First-principles data

[MACE-MPA-0 (machine-learned potential)] I1 Na1 O6 Pd1 (P312, no. 149): bulk modulus = 45 GPa
[DFT-LDA] Sc3 Si2 (P4/mbm, no. 127), As_{Si}, 1 in 12 (remark: doubtful: it includes the strain energy of another functional's geometry): substitution energy = -1.10 eV
[PBEsol+DMFT] Ga2 Pd1 Sc3(101) slab (P4/mmm, no. 123), 12.6 Å film: largest lasting moment of a d shell in the paramagnet = 0.009 μB, largest instantaneous moment of a d shell = 0.762 μB, mass enhancement of the quasiparticles = 1.001
[r2SCAN meta-GGA] Fe8 Ga1 Nb1 Ta2 (P3m1, no. 156), V_{Ta}× (next to 12 Fe, 3 Ga and 1 Nb), 36-atom cell (remark: doubtful): density of states within about 0.4 eV of the Fermi level = 0.890 states/eV per atom, spin polarisation near the Fermi level = -4.91 %, largest spin moment on one atom = 2.356 μB
[r2SCAN meta-GGA] N1 Sc8 Se7 (I4/mmm, no. 139), far pair: shortest distance between the two N atoms = 5.396 Å
[mBEEF] Ag3PSe4 (P-43n), Mo substituting for P, 1 in 4: net spin moment of the cell = 1 μB, largest spin moment on one atom = 0.989 μB
[DFT (PBEsol)] Cr2 Fe1 Se4(010) slab (C2/m, no. 12), 7.2 Å film: surface energy = 0.85 J/m²
[PET-MAD-S 1.6 (machine-learned potential)] Al3 Ba1 Pd2 (Cmcm, no. 63), Au_{Pd}, 1 in 8: substitution energy = 0.44 eV
[HSE06 hybrid DFT] Sc2In3GaN6 (P3m1), neutral Ga-on-In antisite (site 1 of 3), 36-atom cell: computed widest gap near the Fermi level = 2.550 eV, computed gap between filled and empty levels = 2.550 eV
[DFT (PBEsol)] Ge1 Si2(100) slab (P21/m, no. 11), 11.0 Å film, hydrogen-capped: surface energy relative to the bulk and H2 molecules = 0.579 J/m²
[DFT (PBEsol)] Bi1 In1 N2 Sc4(11-20) slab (P-6m2, no. 187), 8.2 Å film: surface energy = 1.38 J/m²
[r2SCAN meta-GGA] Pt1 Ta1 (P4/nmm, no. 129), Pd_{Pt}, 1 in 16: density of states within about 0.4 eV of the Fermi level = 0.459 states/eV per atom